Computed values

RPBE run on interstitial O at the coincidence interface of Al-terminated θ-CuAl2(001) with TiN(001), one solute per 0.72 nm² of interface, lattice-matched at 1:4 surface cells with a 0° twist, mismatch strain of 0.3% and 0.3% taken up by TiN (remark: the same calculation in r2SCAN missed its lab check; an idealized interface, with no sites tried inside the TiN) finished: Rice-Wang change in the work of separation per solute atom (negative if embrittling) (solute on the TiN fracture surface) = 0.71 eV
PBEsol run on clean Si(111)-2×2 with adatoms, band of the Si-Si stretch of SiH2 bonded to Cl and Si (mixed with the motion of the slab's own bonds; one mode per cell) at the reacting site after the step SiH2Cl2(g) → SiH2Cl* + Cl* (at an adatom and the nearest rest atom (bare Si and bare Si)), 1.5 nm² supercell (remark: the product may have lower forms) finished: mean length of the stretching bonds = 2.348 Å
scalar-relativistic ωB97M-V run on pair of neutral Sn and Re atoms in vacuum, pair energy minus the sum of the isolated-atom energies, lowest state found (remark: not checked against measurements) finished: interaction energy (0.4 Å apart) = 8239.0 eV, interaction energy (0.45 Å apart) = 5695.6 eV, interaction energy (0.5 Å apart) = 4062.8 eV, interaction energy (0.6 Å apart) = 2220.0 eV, interaction energy (0.7 Å apart) = 1271.7 eV, interaction energy (0.8 Å apart) = 747.4 eV
r²SCAN+rVV10//rev-vdW-DF2 run on adsorbed AlF on Rh(211) (remark: the same calculation in rev-vdW-DF2 missed its lab check on binding energies; the slab's lower magnetic state isn't used) finished: harmonic free energy of adsorption at 10 Pa (200 °C) = -3.31 eV, harmonic free energy of adsorption at 10 Pa (300 °C) = -3.07 eV, harmonic free energy of adsorption at 10 Pa (400 °C) = -2.84 eV